Calculated properties

PET-MAD-S 1.6 (machine-learned potential) predicts that Sc$_{4}$Ru in I4/m, #87 (remark: without LO-TO splitting) has a highest Γ-point phonon frequency of 273 cm⁻¹.